First-principles data

AgBC4PN3 in R3m by r2SCAN (remark: doubtful: the cell and its end members may not have kept one structure) => energy of mixing ΔE_mix (reference states: AgBC4N4 and AgBC4P4, both in space group P-43m) -28.47 meV atom⁻¹
AgBC4P2N2 in Cmm2 by r2SCAN (remark: doubtful: the cell and its end members may not have kept one structure) => energy of mixing ΔE_mix (reference states: AgBC4N4 and AgBC4P4, both in space group P-43m) -33.02 meV atom⁻¹